We ran DFT (r2SCAN) on rhombohedral LaScAl$_{4}$ (R-3m) and found that its mean imaginary dielectric constant ε₂ due to interband transitions at wavelengths of 800 to 2500 nm is 45.

When V2Co2Pd (P4/mbm) is calculated with DFT (r2SCAN), the mean imaginary dielectric constant ε₂ due to interband transitions at wavelengths of 800 to 2500 nm is 49.

We ran DFT (r2SCAN) on tetragonal V$_{2}$MoMn$_{3}$ (P4/mmm) and found that its mean imaginary dielectric constant ε₂ due to interband transitions at wavelengths of 800 to 2500 nm is 33.

When rhombohedral Rh$_{3}$InSnSe$_{2}$ (R-3m) is calculated with DFT (r2SCAN), the mean imaginary dielectric constant ε₂ due to interband transitions at wavelengths of 800 to 2500 nm is 28.

We ran DFT (r2SCAN) on tetragonal Ca$_{4}$Ga$_{2}$N (I4$_{1}$/amd) and found that its mean imaginary dielectric constant ε₂ due to interband transitions at wavelengths of 800 to 2500 nm is 11.

When tetragonal Ta$_{2}$NbRu$_{3}$ (P4/mmm) is calculated with DFT (r2SCAN), the mean imaginary dielectric constant ε₂ due to interband transitions at wavelengths of 800 to 2500 nm is 51.

We ran r2SCAN+rVV10 on Ag2SbSe2S (Cmc21) and found that its mean imaginary dielectric constant ε₂ due to interband transitions at wavelengths of 800 to 2500 nm is 8.9.

We ran DFT (r2SCAN) on ζ′-Au$_{5}$Sn and found that its mean imaginary dielectric constant ε₂ due to interband transitions at wavelengths of 800 to 2500 nm is 48.

We ran DFT (r2SCAN) on tetragonal MnIr$_{3}$ (I4/mmm) and found that its mean imaginary dielectric constant ε₂ due to interband transitions at wavelengths of 800 to 2500 nm is 81.

We ran DFT (r2SCAN) on tetragonal PdPt$_{7}$Ge$_{2}$Bi$_{2}$ (I4/mmm) and found that its mean imaginary dielectric constant ε₂ due to interband transitions at wavelengths of 800 to 2500 nm is 52.

When tetragonal Sr$_{2}$Pd$_{7}$ZnP$_{3}$ (I-4m2) is calculated with DFT (r2SCAN), the mean imaginary dielectric constant ε₂ due to interband transitions at wavelengths of 800 to 2500 nm is 36.

When hexagonal Zr$_{3}$NiIrAuZn$_{3}$ (P-6) is calculated with DFT (r2SCAN), the mean imaginary dielectric constant ε₂ due to interband transitions at wavelengths of 800 to 2500 nm is 36.

We ran DFT (r2SCAN) on tetragonal BaRh$_{4}$B$_{4}$ (P4$_{2}$/n) and found that its mean imaginary dielectric constant ε₂ due to interband transitions at wavelengths of 800 to 2500 nm is 24.

When orthorhombic ScHf$_{2}$NiIr$_{2}$Al$_{3}$ (Amm2) is calculated with DFT (r2SCAN), the mean imaginary dielectric constant ε₂ due to interband transitions at wavelengths of 800 to 2500 nm is 30.

We ran DFT (r2SCAN) on tetragonal La$_{2}$Zn$_{4}$GaGe$_{3}$ (P-4m2) and found that its mean imaginary dielectric constant ε₂ due to interband transitions at wavelengths of 800 to 2500 nm is 36.

When La2MgIr4Ga3 (P-4m2) is calculated with DFT (r2SCAN), the mean imaginary dielectric constant ε₂ due to interband transitions at wavelengths of 800 to 2500 nm is 28.